Computed values

Zr2InC (Cmcm), (010) surface / r2SCAN meta-GGA / surface energy per unit area: 1.03 J m-2
Pt6Cu3H (Pmmn) / r2SCAN meta-GGA / theoretical density: 17.18 g/cm^3 / ΔE vs. competing phases: 99 meV/atom / atomisation energy per atom: 4.85 eV per atom / total DOS at the Fermi energy: 0.87 per eV per atom
Mg2VS3 (P-3m1) / r2SCAN+rVV10 / cell volume per atom: 17.0 Å^3/atom
CaScHf3N5 (P63mc) / r2SCAN meta-GGA / theoretical density: 9.42 g/cm^3 / ΔE vs. competing phases: 74 meV/atom / atomisation energy per atom: 6.80 eV per atom / total DOS at the Fermi energy: 0.23 per eV per atom
YInSe2 (R-3m) / r2SCAN+rVV10 / bulk elastic modulus: 43 GPa
ScCoGa (Pnma) / DFT (PBEsol) / formation enthalpy: -0.56 eV per atom
ReTeSe (P-1) / r2SCAN+rVV10 / theoretical density: 9.38 g/cm^3 / ΔE vs. competing phases: 80 meV/atom / atomisation energy per atom: 4.65 eV per atom
Nb2FeNiSi2(121) surface (Pmc2_1) / r2SCAN meta-GGA / surface energy per unit area: 2.41 J m-2
Li2Ga (P6/mmm) / r2SCAN meta-GGA / elastic shear modulus: 34 GPa / E-modulus: 77 GPa
palladseite (Pd17Se15) / DFT-LDA / theoretical density: 8.60 g/cm^3 / ΔE vs. competing phases: -19 meV/atom / total DOS at the Fermi energy: 0.53 per eV per atom [lab value: density = 8.33 g/cm³ (palladseite, calculated from X-ray cell)]
Pm2Zr2O7 (Ama2) / r2SCAN meta-GGA (remark: 4f moments left out) / magnetic moment per atom: 0.00 μB per atom
K5Na24 (I-43m) / r2SCAN meta-GGA / theoretical bandgap energy: 0.00 eV
Nd2Ti3O9 (P-3c1) / r2SCAN meta-GGA / bulk elastic modulus: 188 GPa
WC-type HfS(10-12) surface (P-6m2) / r2SCAN+rVV10 / surface energy per unit area: 2.01 J m-2
CaMgInSiAs (P3m1) / r2SCAN meta-GGA / r2SCAN-calculated ε_inf: 12.61
Ti13Sn8N7 (R3m) / r2SCAN meta-GGA / cell volume per atom: 14.9 Å^3/atom
La11Se8S8 (C2) / r2SCAN meta-GGA / theoretical density: 5.58 g/cm^3 / atomisation energy per atom: 5.63 eV per atom / total DOS at the Fermi energy: 0.325 per eV per atom
Cs (Im-3m) / r2SCAN+rVV10 / magnetic moment per atom: 0.00 μB per atom
Cu2BeSiSe2S2 (Pc) / HSE06 hybrid DFT / theoretical E_g (direct): 2.97 eV / theoretical density: 4.37 g/cm^3 / ΔE vs. competing phases: 9 meV/atom
Zn4ScTe6(001) surface (C2/m) / r2SCAN+rVV10 / WF: 6.33 eV
Ta3WSi2(113) surface (Fmm2) / r2SCAN meta-GGA / surface energy per unit area: 2.67 J m-2
Tl2Ga2SeS3 (C2/c) / r2SCAN meta-GGA / bulk elastic modulus: 31 GPa
Cs2C2O4 (Pbam) / HSE06 hybrid DFT / theoretical E_g (direct): 4.95 eV / theoretical SOC-corrected band gap: 4.86 eV
Sc2ZrGe3(010) surface (Cmcm) / r2SCAN meta-GGA / surface energy per unit area: 1.21 J m-2